DFT results

- surface reaction CHC(O)CHC(C)O_ads → CC(O)CHC(C)O_ads + H_ads on single-crystal Mo(111): RPBE//rev-vdW-DF2 activation energy from the adsorbed reactant 1.05 eV
- surface reaction Al(CH<sub>3</sub>)<sub>3</sub>F_ads → Al(CH<sub>3</sub>)<sub>3</sub>_ads + F_ads on single-crystal Ru(0001): optB88-vdW//rev-vdW-DF2 (remark: the same calculation in rev-vdW-DF2 missed its lab check; a bond is so stretched that an adsorbate may be little more than its pieces; a pose with a barely broken bond is lower; only an estimate, as no saddle converged; the top lies below the separated reactants or products) activation energy from the adsorbed reactant 1.19 eV
- the reaction Zn(C2H5)(acac)* → Zn(C2H5)* + acac* on Rh(111), acac: acetylacetonate: RPBE//rev-vdW-DF2 (remark: the reactant is unbound in this method, so this means little) activation energy from the adsorbed reactant 0.01 eV